Relaxed structures from a DFT study of the reaction WOF4* + H* → WOF3* + HF* on Si-terminated tetragonal WSi2(112) precovered with 7.2 H per nm²

They can include metastable forms and reference structures, such as a clean host or a free molecule. Learned potentials proposed many of the starting structures, and made any amorphous part.

A slab (H9Si60W24), relaxed in rev-vdW-DF2 with the first 48 atoms held:
93
Lattice="12.8777 0 0 -3.2607 9.6582 0 0 0 27.5" pbc="T T F"
Si 3.079 3.092 6
Si 9.518 3.092 6
Si -0.154 6.311 6
Si 6.285 6.311 6
Si 3.051 9.531 6
Si 9.49 9.531 6
Si 5.51 2.3 6.67
Si 11.949 2.3 6.67
Si 2.276 5.519 6.67
Si 8.715 5.519 6.67
Si -0.957 8.739 6.67
Si 5.482 8.739 6.67
W 1.479 1.485 7.322
W 7.918 1.485 7.322
W 4.685 4.705 7.322
W 11.124 4.705 7.322
W 1.451 7.924 7.322
W 7.89 7.924 7.322
Si 3.887 0.671 7.973
Si 10.326 0.671 7.973
Si 0.654 3.89 7.973
Si 7.093 3.89 7.973
Si 3.86 7.109 7.973
Si 10.299 7.109 7.973
Si 3.085 3.098 8.643
Si 9.524 3.098 8.643
Si -0.148 6.317 8.643
Si 6.29 6.317 8.643
Si 3.057 9.537 8.643
Si 9.496 9.537 8.643
W 5.493 2.283 9.294
W 11.932 2.283 9.294
W 2.26 5.503 9.294
W 8.699 5.503 9.294
W -0.973 8.722 9.294
W 5.465 8.722 9.294
Si 1.462 1.468 9.946
Si 7.901 1.468 9.946
Si 4.668 4.688 9.946
Si 11.107 4.688 9.946
Si 1.435 7.907 9.946
Si 7.874 7.907 9.946
Si 3.893 0.676 10.616
Si 10.332 0.676 10.616
Si 0.66 3.896 10.616
Si 7.099 3.896 10.616
Si 3.866 7.115 10.616
Si 10.304 7.115 10.616
W 3.089 3.071 11.268
W 9.517 3.089 11.292
W -0.169 6.322 11.276
W 6.293 6.306 11.285
W 3.048 9.539 11.286
W 9.488 9.523 11.289
Si 5.498 2.298 11.89
Si 11.944 2.294 11.888
Si 2.277 5.516 11.869
Si 8.706 5.518 11.893
Si -0.971 8.736 11.889
Si 5.478 8.736 11.886
Si 1.475 1.467 12.776
Si 7.915 1.46 12.784
Si 4.668 4.658 12.785
Si 11.13 4.678 12.768
Si 1.436 7.896 12.764
Si 7.879 7.89 12.8
W 3.903 0.686 13.225
W 10.345 0.689 13.243
W 0.691 3.915 13.162
W 7.112 3.912 13.224
W 3.871 7.127 13.166
W 10.315 7.129 13.23
Si 3.097 3.042 13.88
Si 9.547 3.043 13.883
Si -0.142 6.256 13.874
Si 6.274 6.259 13.881
Si 3.075 9.471 13.883
Si 9.508 9.495 13.88
Si 2.463 5.424 14.347
Si 5.755 2.128 14.498
Si -0.646 2.17 14.508
Si 8.966 5.338 14.506
Si -0.727 8.582 14.498
Si 5.711 8.56 14.512
H 3.78 0.43 14.954
H 10.223 0.431 14.971
H 6.988 3.644 14.952
H 10.166 6.882 14.957
H 5.624 2.132 15.991
H 12.129 2.165 16.011
H 8.824 5.356 15.999
H -0.833 8.566 15.994
H 5.593 8.559 16.007
